Simulation summary

At the r²SCAN+rVV10 level, a sheet of HfZrSn2Te8 shows a density of states within about 0.2 eV of the Fermi energy of 0.287 states/eV per atom.

At the r2SCAN meta-GGA level, 3R-copper indium oxide (under biaxial strain of +2.25% in the (0001) plane) shows a strain energy of 8.452 meV/atom and a direction-averaged in-plane stress σ_ip (positive for tension) of 4.244 GPa.